Simulation summary

HSE06 on r²SCAN geometries gives an O atom (neighbours Ga at 1.86 Å (which has 4 O), Ga at 1.93 Å (4 O), In at 2.15 Å (5 O); 2.95 Å from the defect) at an O vacancy with one H 3.2 Å away (charge 0; as H on metal; the missing O was bonded to 1 In and 2 Ga; the metals nearest to the vacant site are In at 1.6 Å, Ga at 2.0 Å, Ga at 2.7 Å, Ga at 3.5 Å and In at 3.7 Å) in a-In-Ga-O (cation ratio In:Ga = 1:1) (remark: a learned potential made the glass; this form is never the stable one in HSE06) a net s spin on the atom (in its PAW sphere) of 0.005 electrons and a net p spin on the atom (in its PAW sphere) of 0.053 electrons.